Q: What does DFT (r2SCAN) give for orthorhombic Li4GeO4 (Cmcm, no. 63) (T/K = 600)?
A: The upper cut-off frequency enclosing 50% of the integrated spectral thermal conductivity κ(ω) for 100 nm grains is 105 cm^-1 and the upper cut-off frequency enclosing 90% of the integrated spectral thermal conductivity κ(ω) for 100 nm grains is 300 cm^-1.

Q: What does DFT (r2SCAN) give for hexagonal Ce3AlVS7 (P63, no. 173) (T/K = 300)?
A: The upper cut-off frequency enclosing 50% of the integrated spectral thermal conductivity κ(ω) for 100 nm grains is 47 cm^-1 and the upper cut-off frequency enclosing 90% of the integrated spectral thermal conductivity κ(ω) for 100 nm grains is 153 cm^-1.

Task: estimate the DFT (r2SCAN) result for marcasite-type FeSe2 (T/K = 600).
Answer: upper cut-off frequency enclosing 50% of the integrated spectral thermal conductivity κ(ω) for 100 nm grains 132 cm^-1 and upper cut-off frequency enclosing 90% of the integrated spectral thermal conductivity κ(ω) for 100 nm grains 209 cm^-1

Task: estimate the DFT (r2SCAN) result for xenotime YPO4 (T/K = 600).
Answer: upper cut-off frequency enclosing 50% of the integrated spectral thermal conductivity κ(ω) for 100 nm grains 108 cm^-1 and upper cut-off frequency enclosing 90% of the integrated spectral thermal conductivity κ(ω) for 100 nm grains 286 cm^-1

Q: What does DFT (r2SCAN) give for monoclinic BiSc3S6 (P21/m, no. 11) (T/K = 600)?
A: The upper cut-off frequency enclosing 50% of the integrated spectral thermal conductivity κ(ω) for 100 nm grains is 91 cm^-1 and the upper cut-off frequency enclosing 90% of the integrated spectral thermal conductivity κ(ω) for 100 nm grains is 248 cm^-1.

Q: What does r²SCAN+rVV10 give for wurtzite GaSb (T/K = 600)?
A: The upper cut-off frequency enclosing 50% of the integrated spectral thermal conductivity κ(ω) for 100 nm grains is 56 cm^-1 and the upper cut-off frequency enclosing 90% of the integrated spectral thermal conductivity κ(ω) for 100 nm grains is 112 cm^-1.

Q: What does DFT (r2SCAN) give for Ca3(BO3)2 (R-3c) (at 300 K)?
A: The upper cut-off frequency enclosing 50% of the integrated spectral thermal conductivity κ(ω) for 100 nm grains is 145 cm^-1 and the upper cut-off frequency enclosing 90% of the integrated spectral thermal conductivity κ(ω) for 100 nm grains is 374 cm^-1.

Q: What does DFT (r2SCAN) give for A-type Tm2SiO5 (T/K = 600)?
A: The upper cut-off frequency enclosing 50% of the integrated spectral thermal conductivity κ(ω) for 100 nm grains is 59 cm^-1 and the upper cut-off frequency enclosing 90% of the integrated spectral thermal conductivity κ(ω) for 100 nm grains is 359 cm^-1.